r2SCAN on r2SCAN+rVV10 geometries gives the adsorbed product of the step SiMe3Cl → SiMe3* + Cl* on bare (-111) surface of monoclinic HfO₂ (adsorbed at an areal density of 0.76/nm²) (remark: the product may have lower forms) a vacuum-level shift upon adsorption (vs. the adsorbate-free surface) of 0.08 eV.

PBEsol + non-self-consistent spin-orbit coupling on rescaled r2SCAN geometries predicts that a free-standing (110) slab, 0.68 nm thick, of Ir [Fm-3m, #225] (5 atomic layers thick, top surface covered by an ordered oxygen overlayer at 9.5 atoms nm⁻², T = 300 K, current ∥ [1-10]) (remark: not checked against measurements) has a ballistic conductance per unit width of 10.1 G₀/nm, a Sharvin conductance per unit area of 1.16 ×10¹⁵ S/m², a ballistic conductance per unit area relative to bulk of 0.595 and a fraction of bulk conductivity at the same constant scattering time of 0.307.

rev-vdW-DF2//r2SCAN+rVV10 gives the reaction HF(g) → HF(surface, split or whole) on initially bare Si(100), with buckled dimers (p(2×2)), after adsorbing 6.8 HF per nm² (1.18 nm² cell) (remark: r2SCAN+rVV10 missed its lab check on metals; a rebuilt layer, which a real surface needn't reach) a mean reaction energy between zero coverage and this coverage of -2.16 eV and a mean reaction energy between 5.1 nm⁻² and this coverage of -1.37 eV.

harmonic transition-state theory on rev-vdW-DF2 gives CoH(PF₃)₂(a) → Co(PF₃)₂(a) + H(a) on CoAl(110)-Al/Co (remark: this method missed its lab check on barriers; the saddle has no imaginary mode on a rigid slab) a log10 k_f(200 °C) in s⁻¹ of 10.5, a log10 k_f(300 °C) in s⁻¹ of 10.8, a log10 k_f(400 °C) in s⁻¹ of 11.0 and a lg(k_rev/s⁻¹) at 300 °C, site-normalised, unit coverages of 8.2.

B2GP-PLYP-D3(BJ)//ωB97X-D3(BJ) predicts that the gas-phase dissociative electron attachment e⁻ + TiMe3 → TiMe2⁻ + CH3 (remark: not checked against measurements) has a thermodynamic energy threshold E_thr at 0 K of 2.29 eV.

LDA predicts that Sr-doped polar orthorhombic ZrO₂ (Pca2₁) with Sr on 3.12% of cation sites and charge-compensating vacancies on 1.56% of O sites (Zr₃₁SrO₆₃ SQS (one configuration), (001) film strained biaxially by -2%, collective polarization reversal with role reversal of polar and spacer layers) (remark: not checked against measurements) has an energy barrier for polarization reversal of 44.5 meV per formula unit, an energy difference between the reversed and initial states at fixed dopant positions of 27.7 meV per formula unit and a half of the polarisation reversal 2P_s along the c-axis of 56.1 μC/cm2.

RPBE//rev-vdW-DF2 gives HCHO adsorbed on Al-terminated Al3Ti(110) (remark: the same calculation in rev-vdW-DF2 missed its lab check) a binding energy to the surface (negative if bound) of -0.82 eV and an E_f [CH₄(g)/H₂O(g)/H₂(g) reference] of 1.55 eV.

RPBE//rev-vdW-DF2 predicts that N(CH3)2 adsorbed on Al/Ni-terminated NiAl(110) precovered with 6.4 O per nm² (0.94 nm² cell) (remark: the same calculation in rev-vdW-DF2 missed its lab check on clean surfaces; the search may have missed a lower arrangement of the layer) has an E_f [CH₄(g)/NH₃(g)/H₂(g) reference] of 2.36 eV and a ΔΔE_ads vs. clean surface (positive = weaker binding) of -0.25 eV.